Simulation summary

Calculations on BaSrAl2As2 (Pm) with DFT-PBEsol yield a cell volume per atom of 27.0 A^3/atom.
With SCAN, we obtain for the calcium hafnium zirconium oxide Ca2HfZrO6 (P4/mmm) a calculated direct gap Eg,dir of 4.344 eV.
With SevenNet-l3i5+D3(BJ) (machine-learned potential), we obtain for Al4GeO8 (C2/m) a cell volume per atom of 10.0 A^3/atom.
With DFT-PBEsol, we obtain for spinel tin nitride (Fd-3m) (at a pressure of 12 GPa) a cell volume per atom of 12.4 A^3/atom.
Calculations on silver antimony selenide (AgSbSe2) (R-3m) with DFT-PBEsol yield a calculated density of 7.059 g/cc, a ⟨dNN⟩ of 2.815 Å, a length of lattice vector a of 4.070 Å, a unit-cell parameter c of 19.07 Å and an average nearest-neighbor distance at the 6-coordinate Sb site of 2.882 Å. Experimentally, it has a density of 6.6 g/cm³ (rhombohedral).
With DFT-PBEsol, we obtain for the aluminum niobium arsenide Al3Nb3As8 (P-6) a cell volume per atom of 23.0 A^3/atom.
With DFT (LDA), we obtain for GaAlSb2 (R3m) a cell volume per atom of 28.1 A^3/atom.
With PBE+D4, we obtain for Li2AuAs (Fm-3m) (remark: without LO-TO splitting) a top zone-centre optical mode of 373 cm^-1.
Calculations on InAlN2 (P3m1) (+4.5% biaxial strain in the (0001) plane) with PET-OMat-S (machine-learned potential) yield an energy difference ΔE with respect to the unstrained lattice of 43.59 meV/atom and a ⟨σ∥⟩ (tension positive) of 10.83 GPa.
Calculations on HgZnSiS4 (I-4) with DFT-PBE yield a harmonic average of the effective mass of holes over crystal directions of 0.797 mₑ, a VRH shear modulus G of 19.63 GPa, an E_Hill of 50.28 GPa, a C11 of 55.47 GPa and a C12 of 23.14 GPa.
With MACE-MPA-0 (machine-learned potential), we obtain for NaGa2 intermetallic (I4/mmm) (remark: doubtful: it relaxed to a cell whose proportions differ from the given one's by over 8%) a bulk modulus of 26 GPa.
Calculations on wurtzite-derived magnesium germanium nitride with DFT-PBEsol yield a longest N–neighbour distance in the first coordination sphere of 2.105 Å.